Relaxed structures from a DFT study of a neutral N atom on Si's site in H-covered Si(001)-2×1, strained by −3.0% in its plane

They can include metastable forms, forms that only their symmetry keeps from distorting, and reference structures, such as a clean host or a free molecule. Many lattices were held, and may come from another functional. Learned potentials proposed many of the starting structures, and made any amorphous part.

A slab (48 H, 1 N and 223 Si atoms, net moment 1 μB), relaxed in r2SCAN+rVV10 with the first 64 atoms held:
272
Lattice="14.9135 0 0 0 14.9135 0 0 0 32.5" pbc="T T F"
H 1.111 1.864 6
H 2.618 1.864 6
H 4.839 1.864 6
H 6.346 1.864 6
H 8.568 1.864 6
H 10.074 1.864 6
H 12.296 1.864 6
H 13.803 1.864 6
H 1.111 5.593 6
H 2.618 5.593 6
H 4.839 5.593 6
H 6.346 5.593 6
H 8.568 5.593 6
H 10.074 5.593 6
H 12.296 5.593 6
H 13.803 5.593 6
H 1.111 9.321 6
H 2.618 9.321 6
H 4.839 9.321 6
H 6.346 9.321 6
H 8.568 9.321 6
H 10.074 9.321 6
H 12.296 9.321 6
H 13.803 9.321 6
H 1.111 13.049 6
H 2.618 13.049 6
H 4.839 13.049 6
H 6.346 13.049 6
H 8.568 13.049 6
H 10.074 13.049 6
H 12.296 13.049 6
H 13.803 13.049 6
Si 0 1.864 6.993
Si 3.728 1.864 6.993
Si 7.457 1.864 6.993
Si 11.185 1.864 6.993
Si 0 5.593 6.993
Si 3.728 5.593 6.993
Si 7.457 5.593 6.993
Si 11.185 5.593 6.993
Si 0 9.321 6.993
Si 3.728 9.321 6.993
Si 7.457 9.321 6.993
Si 11.185 9.321 6.993
Si 0 13.049 6.993
Si 3.728 13.049 6.993
Si 7.457 13.049 6.993
Si 11.185 13.049 6.993
Si 0 0 8.38
Si 3.728 0 8.38
Si 7.457 0 8.38
Si 11.185 0 8.38
Si 0 3.728 8.38
Si 3.728 3.728 8.38
Si 7.457 3.728 8.38
Si 11.185 3.728 8.38
Si 0 7.457 8.38
Si 3.728 7.457 8.38
Si 7.457 7.457 8.38
Si 11.185 7.457 8.38
Si 0 11.185 8.38
Si 3.728 11.185 8.38
Si 7.457 11.185 8.38
Si 11.185 11.185 8.38
Si 5.593 -0.001 9.768
Si 13.048 -0.001 9.768
Si 1.865 3.728 9.764
Si 5.593 3.728 9.768
Si 9.321 3.728 9.762
Si 13.049 3.727 9.768
Si 1.865 7.458 9.764
Si 5.592 7.457 9.768
Si 9.322 7.457 9.762
Si 13.048 7.457 9.768
Si 1.864 11.189 9.766
Si 5.593 11.185 9.768
Si 9.321 11.186 9.763
Si 13.048 11.186 9.768
Si 1.865 14.909 9.765
Si 9.322 14.912 9.762
Si 1.864 1.861 11.146
Si 9.321 1.863 11.144
Si 1.865 5.593 11.148
Si 9.322 5.592 11.145
Si 1.865 9.324 11.146
Si 9.321 9.321 11.145
Si 9.321 13.049 11.149
Si 5.594 1.863 11.156
Si 13.047 1.863 11.156
Si 5.592 5.593 11.155
Si 13.048 5.592 11.155
Si 5.593 9.321 11.156
Si 13.047 9.321 11.156
Si 1.865 13.05 11.16
Si 5.594 13.049 11.157
Si 13.046 13.049 11.157
Si 0.004 1.86 12.536
Si 3.724 1.859 12.537
Si 7.465 1.862 12.537
Si 11.177 1.863 12.539
Si 0.003 5.592 12.537
Si 3.724 5.593 12.539
Si 7.463 5.592 12.536
Si 11.178 5.592 12.538
Si 0.004 9.323 12.535
Si 3.724 9.323 12.537
Si 7.464 9.32 12.537
Si 11.177 9.32 12.539
Si 3.732 13.049 12.548
Si 7.463 13.049 12.542
Si 11.179 13.049 12.543
Si 14.909 13.049 12.546
Si 3.73 0.003 13.934
Si 7.468 0.001 13.928
Si 11.173 0.002 13.929
Si 14.911 0.002 13.932
Si 0.005 3.724 13.92
Si 3.72 3.723 13.92
Si 7.469 3.728 13.922
Si 11.17 3.728 13.924
Si 0.006 7.459 13.921
Si 3.719 7.46 13.923
Si 7.468 7.455 13.924
Si 11.172 7.456 13.925
Si 3.73 11.181 13.932
Si 7.467 11.182 13.927
Si 11.171 11.183 13.928
Si 14.91 11.181 13.931
Si 5.605 0.012 15.311
Si 9.32 0 15.338
Si 13.036 0.011 15.309
Si 1.862 3.724 15.32
Si 5.594 3.723 15.287
Si 9.319 3.729 15.334
Si 13.045 3.723 15.289
Si 1.862 7.459 15.322
Si 5.594 7.46 15.29
Si 9.319 7.453 15.334
Si 13.045 7.46 15.29
Si 1.863 11.19 15.319
Si 5.605 11.173 15.308
Si 9.319 11.182 15.337
Si 13.035 11.172 15.308
Si 1.863 14.906 15.321
Si 1.863 1.855 16.708
Si 5.617 1.882 16.697
Si 9.321 1.866 16.732
Si 13.023 1.88 16.696
Si 1.862 5.591 16.707
Si 5.589 5.591 16.657
Si 9.319 5.591 16.732
Si 13.05 5.591 16.658
Si 1.862 9.33 16.708
Si 5.616 9.304 16.695
Si 9.32 9.316 16.732
Si 13.023 9.303 16.696
Si 1.863 13.047 16.722
Si 5.6 13.048 16.673
Si 9.32 13.048 16.731
Si 13.041 13.048 16.673
Si 3.752 1.855 18.069
Si 7.461 1.894 18.129
Si 11.181 1.892 18.128
Si 14.888 1.855 18.07
Si 3.751 5.591 18.065
Si 7.415 5.589 18.079
Si 11.224 5.591 18.079
Si 14.886 5.59 18.066
Si 3.751 9.328 18.068
Si 7.459 9.287 18.128
Si 11.18 9.288 18.128
Si 14.887 9.329 18.07
Si 3.758 13.048 18.078
Si 7.431 13.046 18.095
Si 11.21 13.047 18.094
Si 14.881 13.047 18.079
Si 3.758 3.721 19.441
Si 14.885 3.72 19.442
Si 3.755 7.462 19.44
Si 14.884 7.463 19.441
Si 7.418 0.004 19.479
Si 11.224 0.003 19.479
Si 7.464 3.776 19.527
Si 11.18 3.776 19.525
Si 7.46 7.404 19.524
Si 11.177 7.405 19.526
Si 3.773 11.185 19.464
Si 7.417 11.176 19.479
Si 11.223 11.177 19.479
Si 14.867 11.186 19.466
Si 3.774 14.911 19.465
Si 14.869 14.91 19.466
Si 9.321 0.04 20.784
Si 1.865 3.73 20.763
Si 1.863 7.453 20.763
Si 9.32 11.14 20.783
Si 1.864 11.186 20.763
Si 1.865 14.909 20.763
Si 5.576 3.711 20.893
Si 13.066 3.711 20.893
Si 9.324 3.974 20.925
Si 9.318 7.205 20.923
Si 5.574 7.469 20.891
Si 13.065 7.471 20.892
Si 5.589 11.185 20.94
Si 13.051 11.186 20.941
Si 5.59 14.909 20.941
Si 13.052 14.909 20.941
N 9.322 5.587 22.009
Si 1.865 1.862 22.114
Si 9.323 1.96 22.117
Si 1.865 5.591 22.127
Si 9.32 9.218 22.115
Si 1.864 9.32 22.115
Si 1.865 13.048 22.123
Si 9.321 13.046 22.131
Si 5.586 1.868 22.342
Si 13.056 1.867 22.343
Si 5.646 5.59 22.253
Si 12.998 5.591 22.252
Si 5.585 9.312 22.341
Si 13.056 9.313 22.342
Si 5.593 13.047 22.364
Si 13.048 13.047 22.365
Si 7.794 5.588 23.206
Si 10.85 5.587 23.206
Si 0.095 1.864 23.625
Si 3.634 1.865 23.626
Si 7.543 1.863 23.615
Si 11.101 1.862 23.618
Si 0.036 5.591 23.617
Si 3.694 5.592 23.617
Si 0.095 9.318 23.625
Si 3.634 9.319 23.625
Si 7.542 9.315 23.615
Si 11.099 9.315 23.614
Si 0.095 13.047 23.635
Si 3.635 13.049 23.636
Si 7.551 13.045 23.643
Si 11.091 13.046 23.645
Si 8.145 3.819 24.682
Si 10.502 3.82 24.684
Si 8.142 7.358 24.681
Si 10.499 7.357 24.679
Si 0.669 0.002 24.893
Si 3.061 0.004 24.895
Si 8.125 0.009 24.896
Si 10.516 0.009 24.898
Si 0.665 3.738 24.877
Si 3.064 3.74 24.877
Si 0.666 7.444 24.877
Si 3.065 7.445 24.877
Si 0.669 11.179 24.894
Si 3.061 11.181 24.894
Si 8.125 11.168 24.896
Si 10.516 11.167 24.896
H 7.496 4.133 25.988
H 11.15 4.132 25.991
H 7.495 7.046 25.988
H 11.148 7.043 25.984
H 0.088 0.008 26.267
H 3.641 0.008 26.27
H 7.544 0.021 26.269
H 11.096 0.019 26.273
H 0.103 3.731 26.259
H 3.627 3.732 26.259
H 0.103 7.451 26.259
H 3.628 7.452 26.259
H 0.089 11.175 26.268
H 3.642 11.175 26.269
H 7.545 11.158 26.27
H 11.096 11.155 26.27

A slab (48 H, 1 N and 223 Si atoms, net moment 1 μB), relaxed in r2SCAN+rVV10 with the first 64 atoms held:
272
Lattice="14.9135 0 0 0 14.9135 0 0 0 32.5" pbc="T T F"
H 1.111 1.864 6
H 2.618 1.864 6
H 4.839 1.864 6
H 6.346 1.864 6
H 8.568 1.864 6
H 10.074 1.864 6
H 12.296 1.864 6
H 13.803 1.864 6
H 1.111 5.593 6
H 2.618 5.593 6
H 4.839 5.593 6
H 6.346 5.593 6
H 8.568 5.593 6
H 10.074 5.593 6
H 12.296 5.593 6
H 13.803 5.593 6
H 1.111 9.321 6
H 2.618 9.321 6
H 4.839 9.321 6
H 6.346 9.321 6
H 8.568 9.321 6
H 10.074 9.321 6
H 12.296 9.321 6
H 13.803 9.321 6
H 1.111 13.049 6
H 2.618 13.049 6
H 4.839 13.049 6
H 6.346 13.049 6
H 8.568 13.049 6
H 10.074 13.049 6
H 12.296 13.049 6
H 13.803 13.049 6
Si 0 1.864 6.993
Si 3.728 1.864 6.993
Si 7.457 1.864 6.993
Si 11.185 1.864 6.993
Si 0 5.593 6.993
Si 3.728 5.593 6.993
Si 7.457 5.593 6.993
Si 11.185 5.593 6.993
Si 0 9.321 6.993
Si 3.728 9.321 6.993
Si 7.457 9.321 6.993
Si 11.185 9.321 6.993
Si 0 13.049 6.993
Si 3.728 13.049 6.993
Si 7.457 13.049 6.993
Si 11.185 13.049 6.993
Si 0 0 8.38
Si 3.728 0 8.38
Si 7.457 0 8.38
Si 11.185 0 8.38
Si 0 3.728 8.38
Si 3.728 3.728 8.38
Si 7.457 3.728 8.38
Si 11.185 3.728 8.38
Si 0 7.457 8.38
Si 3.728 7.457 8.38
Si 7.457 7.457 8.38
Si 11.185 7.457 8.38
Si 0 11.185 8.38
Si 3.728 11.185 8.38
Si 7.457 11.185 8.38
Si 11.185 11.185 8.38
Si 5.592 -0.001 9.768
Si 13.048 -0.001 9.769
Si 1.865 3.728 9.763
Si 5.592 3.728 9.768
Si 9.321 3.728 9.762
Si 13.049 3.728 9.769
Si 1.866 7.458 9.763
Si 5.592 7.457 9.768
Si 9.321 7.458 9.762
Si 13.048 7.457 9.768
Si 1.866 11.191 9.764
Si 5.592 11.186 9.768
Si 9.32 11.187 9.762
Si 13.049 11.186 9.769
Si 1.866 14.909 9.764
Si 9.321 14.912 9.762
Si 1.866 1.86 11.144
Si 9.319 1.863 11.144
Si 1.867 5.593 11.146
Si 9.319 5.592 11.144
Si 1.866 9.326 11.144
Si 9.318 9.323 11.144
Si 9.317 13.049 11.15
Si 5.592 1.863 11.156
Si 13.048 1.863 11.157
Si 5.591 5.593 11.155
Si 13.048 5.592 11.156
Si 5.591 9.322 11.156
Si 13.047 9.322 11.157
Si 1.872 13.05 11.16
Si 5.591 13.05 11.158
Si 13.048 13.05 11.161
Si 0.008 1.86 12.534
Si 3.722 1.86 12.538
Si 7.462 1.863 12.537
Si 11.175 1.862 12.537
Si 0.007 5.593 12.535
Si 3.724 5.594 12.54
Si 7.461 5.593 12.535
Si 11.175 5.593 12.536
Si 0.006 9.324 12.533
Si 3.722 9.326 12.539
Si 7.461 9.321 12.537
Si 11.174 9.322 12.537
Si 0.005 13.05 12.543
Si 7.457 13.05 12.544
Si 11.174 13.049 12.542
Si 3.734 13.05 12.557
Si 0.008 0.001 13.93
Si 3.73 0.007 13.942
Si 7.461 0.002 13.93
Si 11.166 0.001 13.929
Si 0.014 3.725 13.916
Si 3.716 3.724 13.922
Si 7.463 3.728 13.922
Si 11.168 3.727 13.92
Si 0.012 7.46 13.917
Si 3.716 7.462 13.923
Si 7.462 7.457 13.922
Si 11.166 7.458 13.921
Si 0.006 11.183 13.929
Si 3.73 11.18 13.942
Si 7.46 11.183 13.929
Si 11.166 11.184 13.928
Si 1.866 0 15.334
Si 5.604 0.019 15.322
Si 9.311 0.001 15.338
Si 13.041 0 15.293
Si 1.864 3.726 15.329
Si 5.589 3.724 15.29
Si 9.314 3.729 15.329
Si 13.05 3.722 15.274
Si 1.863 7.459 15.329
Si 5.589 7.463 15.291
Si 9.313 7.455 15.331
Si 13.047 7.462 15.275
Si 1.865 11.185 15.333
Si 5.603 11.169 15.322
Si 9.31 11.184 15.337
Si 13.04 11.184 15.293
Si 13.057 5.592 16.637
Si 1.872 1.864 16.727
Si 5.615 1.891 16.712
Si 9.311 1.869 16.729
Si 13.04 1.868 16.666
Si 1.865 5.592 16.72
Si 5.575 5.594 16.655
Si 9.314 5.591 16.725
Si 1.87 9.321 16.726
Si 5.613 9.297 16.712
Si 9.309 9.317 16.73
Si 13.038 9.316 16.667
Si 1.859 13.049 16.727
Si 9.309 13.048 16.732
Si 13.037 13.048 16.672
Si 5.594 13.05 16.68
Si 11.231 5.59 18.049
Si 3.759 1.876 18.101
Si 7.457 1.907 18.145
Si 11.2 1.867 18.081
Si 14.882 1.856 18.067
Si 3.752 5.594 18.085
Si 7.402 5.592 18.067
Si 14.881 5.593 18.064
Si 3.757 9.31 18.101
Si 7.455 9.279 18.147
Si 11.198 9.316 18.082
Si 14.881 9.33 18.067
Si 3.753 13.05 18.085
Si 7.423 13.049 18.103
Si 11.199 13.048 18.089
Si 14.875 13.049 18.082
Si 14.872 3.721 19.439
Si 14.871 7.465 19.439
Si 3.765 0 19.473
Si 7.404 0.01 19.486
Si 11.215 0.006 19.467
Si 14.86 0.001 19.467
Si 3.773 3.744 19.49
Si 11.212 3.743 19.453
Si 7.45 3.802 19.54
Si 3.77 7.444 19.491
Si 7.449 7.383 19.539
Si 11.21 7.439 19.452
Si 3.764 11.186 19.473
Si 7.403 11.175 19.487
Si 11.214 11.177 19.468
Si 14.858 11.185 19.466
Si 1.854 0.001 20.768
Si 9.314 0.069 20.777
Si 1.843 3.733 20.766
Si 9.376 4.03 20.846
Si 9.375 7.153 20.846
Si 1.841 7.454 20.768
Si 9.313 11.117 20.779
Si 1.852 11.185 20.768
Si 13.035 0.001 20.933
Si 13.051 3.725 20.891
Si 13.048 7.46 20.89
Si 13.035 11.184 20.934
Si 5.577 0.004 20.952
Si 5.594 3.743 20.967
Si 5.592 7.444 20.967
Si 5.575 11.183 20.951
N 9.586 5.592 21.714
Si 1.843 1.867 22.121
Si 9.311 2.018 22.099
Si 1.739 5.593 22.124
Si 9.311 9.168 22.098
Si 1.841 9.32 22.122
Si 1.853 13.05 22.124
Si 9.317 13.05 22.113
Si 13.026 1.877 22.331
Si 12.93 5.593 22.28
Si 13.026 9.308 22.331
Si 5.561 1.87 22.368
Si 5.548 5.594 22.398
Si 5.561 9.318 22.367
Si 5.578 13.05 22.368
Si 13.035 13.05 22.351
Si 10.714 5.593 23.102
Si 0.06 1.861 23.617
Si 3.601 1.877 23.646
Si 7.536 1.88 23.602
Si 11.073 1.888 23.615
Si 3.536 5.593 23.602
Si 14.861 5.592 23.638
Si 0.059 9.324 23.62
Si 3.6 9.309 23.646
Si 7.536 9.306 23.601
Si 11.073 9.299 23.614
Si 0.077 13.05 23.628
Si 3.617 13.05 23.642
Si 7.547 13.05 23.626
Si 11.082 13.05 23.633
Si 7.041 5.593 24.178
Si 10.403 3.855 24.635
Si 10.403 7.331 24.635
Si 0.641 0.004 24.89
Si 3.034 0.004 24.9
Si 8.122 0.015 24.867
Si 10.508 0.019 24.881
Si 0.592 3.731 24.885
Si 2.987 3.744 24.894
Si 2.987 7.441 24.893
Si 0.592 7.453 24.886
Si 0.64 11.183 24.891
Si 3.033 11.182 24.9
Si 8.122 11.17 24.866
Si 10.508 11.167 24.881
Si 8.059 3.682 24.963
Si 8.059 7.505 24.963
H 11.149 4.261 25.863
H 11.149 6.925 25.862
H 7.532 0.043 26.238
H 7.532 11.142 26.237
H 0.055 0.005 26.262
H 3.606 0.005 26.278
H 11.085 0.029 26.257
H 0.014 3.701 26.26
H 3.558 3.768 26.271
H 3.559 7.418 26.27
H 0.016 7.482 26.262
H 0.055 11.183 26.264
H 3.606 11.181 26.278
H 11.085 11.157 26.257
H 7.727 3.446 26.399
H 7.727 7.742 26.399

A slab (48 H, 1 N and 223 Si atoms, net moment 1 μB), relaxed in r2SCAN+rVV10 with the first 64 atoms held:
272
Lattice="14.9135 0 0 0 14.9135 0 0 0 32.5" pbc="T T F"
H 1.111 1.864 6
H 2.618 1.864 6
H 4.839 1.864 6
H 6.346 1.864 6
H 8.568 1.864 6
H 10.074 1.864 6
H 12.296 1.864 6
H 13.803 1.864 6
H 1.111 5.593 6
H 2.618 5.593 6
H 4.839 5.593 6
H 6.346 5.593 6
H 8.568 5.593 6
H 10.074 5.593 6
H 12.296 5.593 6
H 13.803 5.593 6
H 1.111 9.321 6
H 2.618 9.321 6
H 4.839 9.321 6
H 6.346 9.321 6
H 8.568 9.321 6
H 10.074 9.321 6
H 12.296 9.321 6
H 13.803 9.321 6
H 1.111 13.049 6
H 2.618 13.049 6
H 4.839 13.049 6
H 6.346 13.049 6
H 8.568 13.049 6
H 10.074 13.049 6
H 12.296 13.049 6
H 13.803 13.049 6
Si 0 1.864 6.993
Si 3.728 1.864 6.993
Si 7.457 1.864 6.993
Si 11.185 1.864 6.993
Si 0 5.593 6.993
Si 3.728 5.593 6.993
Si 7.457 5.593 6.993
Si 11.185 5.593 6.993
Si 0 9.321 6.993
Si 3.728 9.321 6.993
Si 7.457 9.321 6.993
Si 11.185 9.321 6.993
Si 0 13.049 6.993
Si 3.728 13.049 6.993
Si 7.457 13.049 6.993
Si 11.185 13.049 6.993
Si 0 0 8.38
Si 3.728 0 8.38
Si 7.457 0 8.38
Si 11.185 0 8.38
Si 0 3.728 8.38
Si 3.728 3.728 8.38
Si 7.457 3.728 8.38
Si 11.185 3.728 8.38
Si 0 7.457 8.38
Si 3.728 7.457 8.38
Si 7.457 7.457 8.38
Si 11.185 7.457 8.38
Si 0 11.185 8.38
Si 3.728 11.185 8.38
Si 7.457 11.185 8.38
Si 11.185 11.185 8.38
Si 1.864 0 9.762
Si 5.592 0 9.769
Si 9.323 0 9.762
Si 13.049 0 9.777
Si 1.864 3.73 9.761
Si 5.592 3.729 9.768
Si 9.321 3.729 9.761
Si 13.049 3.729 9.77
Si 1.865 7.457 9.761
Si 5.592 7.457 9.768
Si 9.322 7.456 9.761
Si 13.048 7.457 9.77
Si 1.864 11.184 9.761
Si 5.592 11.185 9.768
Si 9.322 11.184 9.761
Si 13.049 11.184 9.77
Si 1.862 1.866 11.143
Si 9.323 1.865 11.144
Si 1.864 5.594 11.144
Si 9.322 5.593 11.144
Si 1.864 9.321 11.144
Si 9.322 9.32 11.144
Si 1.863 13.048 11.143
Si 9.324 13.048 11.143
Si 5.592 1.866 11.157
Si 13.049 1.871 11.166
Si 5.592 5.593 11.157
Si 13.049 5.593 11.16
Si 5.592 9.321 11.157
Si 13.049 9.321 11.161
Si 5.592 13.048 11.158
Si 13.049 13.043 11.166
Si 0.011 1.873 12.545
Si 3.718 1.867 12.535
Si 7.466 1.866 12.534
Si 11.174 1.873 12.545
Si 0.009 5.594 12.539
Si 3.72 5.595 12.537
Si 7.465 5.594 12.536
Si 11.176 5.594 12.54
Si 0.009 9.32 12.54
Si 3.72 9.32 12.537
Si 7.465 9.32 12.535
Si 11.176 9.321 12.541
Si 0.011 13.041 12.544
Si 3.718 13.048 12.536
Si 7.466 13.047 12.534
Si 11.174 13.041 12.546
Si 0.009 -0.001 13.919
Si 3.711 0.001 13.917
Si 7.47 0 13.916
Si 11.173 0.001 13.919
Si 0.024 3.74 13.938
Si 3.713 3.731 13.923
Si 7.473 3.73 13.922
Si 11.163 3.739 13.939
Si 0.013 7.457 13.928
Si 3.716 7.458 13.925
Si 7.467 7.457 13.923
Si 11.169 7.457 13.927
Si 0.023 11.174 13.939
Si 3.712 11.184 13.923
Si 7.473 11.183 13.922
Si 11.162 11.175 13.94
Si 1.859 0 15.326
Si 5.59 0.001 15.272
Si 9.322 0 15.325
Si 13.048 0 15.283
Si 5.593 3.728 15.277
Si 13.05 3.731 15.288
Si 1.866 7.457 15.34
Si 5.592 7.458 15.287
Si 9.316 7.457 15.339
Si 13.048 7.457 15.286
Si 5.593 11.187 15.277
Si 13.05 11.182 15.288
Si 1.879 3.75 15.358
Si 9.307 3.75 15.358
Si 1.879 11.164 15.358
Si 9.306 11.165 15.358
Si 5.593 1.863 16.649
Si 5.592 13.052 16.649
Si 1.858 1.864 16.722
Si 9.327 1.864 16.721
Si 13.05 1.864 16.661
Si 5.594 5.588 16.657
Si 13.05 5.595 16.664
Si 5.594 9.328 16.657
Si 13.05 9.318 16.665
Si 1.858 13.05 16.722
Si 9.327 13.051 16.721
Si 13.05 13.05 16.661
Si 1.894 5.622 16.768
Si 9.292 5.622 16.767
Si 1.893 9.292 16.768
Si 9.292 9.292 16.768
Si 3.759 1.863 18.062
Si 7.427 1.865 18.061
Si 11.222 1.861 18.081
Si 14.877 1.861 18.082
Si 3.812 5.644 18.132
Si 7.376 5.645 18.132
Si 11.215 5.594 18.081
Si 14.885 5.593 18.082
Si 3.812 9.27 18.131
Si 7.377 9.27 18.131
Si 11.215 9.32 18.082
Si 14.885 9.32 18.083
Si 3.759 13.05 18.062
Si 7.426 13.05 18.061
Si 11.222 13.053 18.081
Si 14.877 13.053 18.083
Si 3.771 0 19.444
Si 7.416 0.001 19.444
Si 3.776 3.731 19.438
Si 7.412 3.732 19.438
Si 3.776 11.183 19.437
Si 7.412 11.183 19.437
Si 11.245 0 19.476
Si 14.858 0.001 19.477
Si 11.237 3.726 19.465
Si 14.866 3.726 19.466
Si 0.001 7.457 19.463
Si 11.19 7.457 19.461
Si 11.237 11.188 19.465
Si 14.866 11.188 19.466
Si 4.042 7.457 19.611
Si 7.15 7.458 19.612
Si 9.322 0 20.749
Si 1.872 3.73 20.747
Si 9.318 3.73 20.746
Si 1.975 7.457 20.726
Si 9.218 7.456 20.726
Si 1.872 11.184 20.747
Si 9.318 11.184 20.746
Si 1.867 0 20.752
Si 5.593 0 20.898
Si 13.052 3.723 20.946
Si 5.594 3.836 20.893
N 5.595 7.458 20.877
Si 13.052 7.457 20.938
Si 5.594 11.078 20.893
Si 13.052 11.191 20.947
Si 13.051 0 20.977
Si 1.872 1.866 22.104
Si 9.321 1.865 22.103
Si 1.863 5.607 22.083
Si 9.334 5.607 22.082
Si 5.596 5.882 22.105
Si 5.596 9.031 22.103
Si 1.862 9.307 22.083
Si 9.334 9.307 22.082
Si 1.871 13.048 22.105
Si 9.32 13.049 22.103
Si 5.596 1.912 22.296
Si 5.595 13.001 22.296
Si 13.054 1.876 22.393
Si 13.054 5.59 22.359
Si 13.053 9.323 22.359
Si 13.053 13.037 22.393
Si 3.699 5.664 23.494
Si 7.496 5.663 23.491
Si 3.699 9.25 23.493
Si 7.496 9.248 23.49
Si 0.127 1.875 23.645
Si 3.665 1.864 23.588
Si 7.529 1.864 23.586
Si 11.067 1.875 23.644
Si 0.113 5.599 23.613
Si 11.083 5.598 23.614
Si 0.112 9.314 23.614
Si 11.082 9.315 23.614
Si 0.125 13.038 23.646
Si 3.664 13.05 23.588
Si 7.528 13.049 23.586
Si 11.066 13.038 23.644
Si 3.175 3.783 24.786
Si 8.018 3.783 24.785
Si 3.081 7.457 24.833
Si 8.115 7.456 24.829
Si 3.174 11.131 24.786
Si 8.016 11.129 24.784
Si 0.714 0 24.893
Si 3.107 0 24.868
Si 8.084 -0.001 24.867
Si 10.478 0 24.892
Si 0.771 3.756 24.866
Si 10.422 3.755 24.866
Si 0.696 7.457 24.876
Si 10.5 7.456 24.874
Si 0.77 11.157 24.866
Si 10.42 11.158 24.865
H 7.413 3.823 26.148
H 3.778 11.091 26.15
H 7.411 11.089 26.147
H 3.706 0 26.235
H 7.485 -0.001 26.233
H 3.778 3.822 26.15
H 3.704 7.458 26.188
H 7.491 7.456 26.185
H 0.158 0.001 26.277
H 11.035 0 26.276
H 0.247 3.775 26.263
H 10.945 3.772 26.264
H 0.132 7.457 26.256
H 11.062 7.457 26.256
H 0.248 11.138 26.264
H 10.942 11.14 26.263
